Calculated properties

| formula | case | functional | remark | net W GPC at 100 °C [atoms/nm²] | net W GPC at 200 °C [atoms/nm²] | net W GPC at 300 °C [atoms/nm²] |
|---|---|---|---|---|---|---|
| thermal (plasma-free) ALD of W on W(110), WBr5 + N2H4 chemistry | doses: 10 Pa for 2 s then 100 Pa for 10 s, with 5 s purges | a mean-field microkinetic model on RPBE//rev-vdW-DF2 (worse than guessing on published processes) | this model missed its lab check; saturation is unsure, as dense layers rebuild the surface; no growth of W; that may be false, as this functional puts deposition too far uphill | 0.00 | 0.00 | -0.020 |